Simulation summary

1. α-cristobalite SiO<sub>2</sub>(101) surface with 4.9 single silanol groups per nm², C atom (in C6H19AlN3; bonded to 3 H and N; C-N 1.48 Å; one of 2 alike) of reacted Al(NMe2)3 (turned into C6H19AlN3 (with H from the slab, on O)), surface coverage 0.61 nm⁻²: r²SCAN+rVV10 (remark: other products may be lower) bond length C-H 1.09 Å, height above the adsorbate-free surface's top heavy atom 2.0 Å
2. clean Ru(0001) surface, C atom (bonded to H and 2 C, and to Ru of the surface) of intact adsorbed (benzene)(1,3-cyclohexadiene)ruthenium, surface coverage 0.99 nm⁻²: r²SCAN+rVV10 (remark: partly dissociated, with a bond stretched by over 18%; at best metastable, as a reacted form is lower) bond length C-H 1.09 Å, shortest bond length C-C 1.46 Å, longest bond length C-C 1.50 Å, bond length C-Ru (to the surface) 2.15 Å, height above the adsorbate-free surface's top heavy atom 2.1 Å
3. hydroxylated α-Al<sub>2</sub>O<sub>3</sub> (0001) facet with bridge-bonded OH at a surface concentration of 15.3/nm², C atom (in C13H17HfO; bonded to 3 H and C; C-C 1.50 Å) of the adsorbed product of the step O-H* + Hf(MeCp)2Me(OMe) → O-Hf(MeCp)2(OMe)* + CH4, surface coverage 0.73 nm⁻²: r²SCAN+rVV10 (remark: the product may have lower forms) bond length C-H 1.09 Å, height above the adsorbate-free surface's top heavy atom 3.3 Å
4. unpassivated silicon (100) in the p(2×2) tilted-dimer structure, C atom (bonded to 3 H and C; C-C 1.53 Å; one of 2 alike) of intact adsorbed AlEt3, surface coverage 0.85 nm⁻²: r²SCAN+rVV10 (remark: at best metastable, as a reacted form is lower) bond length C-H 1.10 Å, height above the adsorbate-free surface's top heavy atom 1.9 Å